First-principles data

amorphous oxide with a metal composition of In:Ga:Zn = 4:2:3, O atom (bonded to 2 In and 1 Ga; 3.88 Å from the defect) at an O vacancy holding one H (charge -1; as H on metal; the missing O was bonded to 1 In, 1 Ga and 1 Zn; nearest metals Ga at 1.4 Å, In at 1.8 Å, Zn at 2.2 Å, In at 3.2 Å and Zn at 3.3 Å); DFT (r2SCAN) (remark: such values missed their lab check; a learned potential made the glass; it may ionize in a larger cell; metals trap two of the electrons, and in HSE06 such forms are almost never as stable as charge +1; the sign means little, as η is near 1); ¹⁷O quadrupolar coupling constant C_Q: -3.95 MHz; EFG asymmetry parameter η: 0.94
the gas-phase dissociative electron attachment e⁻ + BaH2 → BaH + H⁻; CCSD(T)//ωB97X-D3(BJ) (remark: not checked against measurements); 0 K thermochemical threshold energy: 1.67 eV
melt-quenched amorphous InGaZnO4 (quench rate 270 K/ps), Ga atom (bonded to 4 O at 1.83 to 1.88 Å), defect-free, melt-quenched sample 4; r²SCAN with semicore states (remark: such values missed their lab check; a learned potential made the glass); nuclear quadrupole coupling constant C_Q of ⁷¹Ga: -19.3 MHz
O(2×2)/Ru(0001) surface with hcp-site O at 1/4 ML coverage, surface Ru atom (bonded to H and 9 Ru; 1.2 Å below the adsorbate-free surface's top heavy atom; one of 2 alike) beside reacted SiH3 (split into SiH2 (on O and Ru) and H (on Ru)), surface concentration Γ = 0.99 nm⁻²; r²SCAN ΔSCF on r²SCAN+rVV10 geometries (remark: its lab check passed, but had no case like this; other products may be lower); Ru 3d5/2 core-level binding energy (CLBE, Fermi-level reference, aligned to one measured peak): 279.58 eV; ΔBE(Ru 3d5/2) vs. the substrate peak: -0.41 eV; initial-state term of ΔEB(Ru 3d5/2) relative to the substrate line: -0.35 eV; final-state (screening) contribution to the Ru 3d5/2 binding energy shift from the substrate line: -0.06 eV
electron-induced dipolar dissociation of gaseous ReO3Br into Br⁻ and ReO3⁺; PBE0-D3(BJ)//ωB97X-D3(BJ) (remark: not checked against measurements); 0 K thermochemical threshold energy: 10.98 eV
F-terminated Ge(100)-(2×1) (one F per dimer atom), etch step (*Ge)GeF3 + HF(g) → *GeH + GeF4(g) (HF breaking the last Ge-Ge back bond; once the site has reacted with 2 F2), cell area 1.28 nm²; r²SCAN+rVV10 (remark: its k-points omit Γ, so the gap may be too wide); HOMO level of the slab before the etch step (E_vac = 0): -7.50 eV; lowest unoccupied orbital energy of the initial slab on the absolute vacuum scale: -6.06 eV
gas-phase dissociation ZnH(OEt) → Zn(OEt) + H; CCSD(T)//ωB97X-D3(BJ) (remark: not checked against measurements); bond cleavage energy at 0 K: 3.47 eV
wurtzite zinc(II) oxide, lithium substitutional on zinc, -1 charge state, excluding phonon scattering by free carriers, isotropic average; PBEsol (partly with r²SCAN force constants) + T-matrix and Boltzmann transport (remark: the same calculation in r2SCAN missed its lab check on dopants that give free carriers; the defect's scattering is probably a little low); critical defect density nc for a 10% loss of lattice thermal conductivity (LTC) at 300 K: 4.8e+19 cm^-3; critical defect density nc for a 50% loss of lattice thermal conductivity (LTC) at 300 K: 6.4e+20 cm^-3
substitutional defect Sc_Mo in an unsupported 2H-MoSe2 sheet one monolayer thick; dielectric-dependent range-separated hybrid r²SCAN; highest thermodynamically stable charge state: 1 e; most negative thermodynamically stable charge: -2 e
a single Cu adatom on bare rutile TiO2(110); transition-state theory on PBEsol with r²SCAN+rVV10's prefactor (remark: the same calculation in r2SCAN+rVV10 missed its lab check on barriers; depends on the slab's thickness); hopping rate per path in the easiest direction at 25 °C: 12000 s⁻¹; hopping rate per path in the easiest direction at 100 °C: 570000 s⁻¹; hopping rate per path in the easiest direction at 250 °C: 4.7e+07 s⁻¹; hopping rate per path in the easiest direction at 400 °C: 5.5e+08 s⁻¹
aqueous cleavage of the Si-H bond of Si(OSiH3)(SiH3)(OH)-H (a cluster model of silicon with oxygen) by HF, 3 extra explicit H2O, [etchant] = 1 M, associative alternative to the lowest pathway found; ωB97M-V/SMD//B3LYP-D4 (remark: this method missed its lab check); largest free energy barrier at 25 °C measured from the reactants or any preceding minimum: 69.9 kJ/mol
reaction Al(CH3CH(CH2)CH3)3I* → Al(CH3CH(CH2)CH3)2I* + CH3CH(CH2)CH3* on Al-terminated θ-CuAl2(001); RPBE//rev-vdW-DF2 (remark: only an estimate, as no saddle converged); forward barrier Ea,fwd, referenced to the adsorbed reactant: 0.20 eV
H-covered Si(110) with one adatom bound to each topmost Si, etch step (*Si)SiF3 + HF(g) + HF(g) → *SiH + HF(g) + SiF4(g) (HF breaking the last Si-Si back bond, with a second HF as the proton's relay; once the site has reacted with 2 HF), cell area 1.25 nm²; HSE06-D3(BJ)//r²SCAN+rVV10 (remark: its k-points omit Γ, so the gap may be too wide; may include the relief of strain in an etched pit); calculated thin-slab band gap including surface states after the reaction step and removal of any gaseous product: 2.55 eV; slab HOMO energy vs. vacuum after reaction, with any gas-phase product removed: -5.59 eV; vacuum-referenced energy of the slab's lowest unoccupied state after reaction and desorption of any volatile product: -3.03 eV
monoclinic (P21/c) ZrO2 with C on 3.12% of the cation sites, stress-free, one quasi-random Zr31CO64 cell; r²SCAN+rVV10 (remark: not checked against measurements); short lattice constant of the pseudocubic cell: 5.151 Å; median of the three pseudocubic lattice parameters: 5.206 Å; longest pseudocubic lattice constant: 5.317 Å
oxygen vacancy in amorphous In–Ga–Zn–O (In:Ga:Zn = 3:1:2), S1 (168-atom structural model); HSE06 (relaxed in HSE06) + transition-state theory with r²SCAN prefactors (remark: a learned potential made the glass; not checked against measurements; corrected for the glass's own relaxation); activation energy Ea for diffusion of the defect with charge +2 between 100 and 400 °C: 1.33 eV; lg(D0 / cm² s⁻¹), charge state +2, Arrhenius fit over 100–400 °C: -1.2
m-hafnium dioxide, molybdenum substitutional on hafnium, +2 charge state, excluding phonon scattering by free carriers, isotropic average; PBEsol (partly with r²SCAN force constants) + T-matrix and Boltzmann transport (remark: the same calculation in r2SCAN missed its lab check on dopants that give free carriers; the defect's scattering is probably a little low; the host's anharmonic force constants fit less well than usual); κL at 300 K with 1 × 10¹⁷ defects/cm³: 13.1 W m⁻¹ K⁻¹; lattice thermal conductivity at 300 K for a defect concentration of 1 × 10¹⁸ cm⁻³: 13.1 W m⁻¹ K⁻¹; κ_lat(300 K) at a defect concentration of 1×10¹⁹ cm⁻³: 13.0 W m⁻¹ K⁻¹; lattice thermal conductivity at 300 K for a defect concentration of 1 × 10²⁰ cm⁻³: 11.8 W m⁻¹ K⁻¹; lattice thermal conductivity at 300 K for a defect concentration of 1 × 10²¹ cm⁻³: 7.54 W m⁻¹ K⁻¹